ZrHfN2 (P4/mmm), (110) surface, 4.5 Å film by LDA => density of states within about 0.2 eV of the Fermi level 0.463 states/eV per atom
LaFeSi(100) surface (#129), film 8.1 angstroms in thickness by PBE (remark: doubtful) => density of states within about 0.2 eV of the Fermi level 1.173 states/eV per atom
Mn2CoO3 (Immm), (001) surface, 4.5 Å film by PBEsol (remark: doubtful) => density of states within about 0.2 eV of the Fermi level 0.735 states/eV per atom, spin polarisation near the Fermi level -37.23 %
Cu2ZnPbS4(100) surface (#82), film 11.1 angstroms in thickness by revPBE+D3(BJ) => density of states within about 0.2 eV of the Fermi level 0.504 states/eV per atom
CoCu2 (Fm-3m), (111) surface, 16.0 Å film by PBE (remark: doubtful: the cells may differ in a second way, such as a distortion that only some of them made, so their differences needn't come from the stated change) => density of states within about 0.2 eV of the Fermi level 1.397 states/eV per atom, spin polarisation near the Fermi level -77.03 %, largest spin moment on one atom 1.862 μB
Au, (111)-cut slab, thickness ~7 Å, Ag replacing the outermost Au atoms by RPBE => density of states within about 0.2 eV of the Fermi level 0.304 states/eV per atom
Ti2SiGe (Pmn21), (100) surface, 7.3 Å film by BLYP => density of states within about 0.2 eV of the Fermi level 0.728 states/eV per atom
WMoSi4, (100)-cut slab, film thickness ca. 8 Å, Miller indices {001} referred to the underlying tetragonal lattice by LDA => density of states within about 0.2 eV of the Fermi level 0.560 states/eV per atom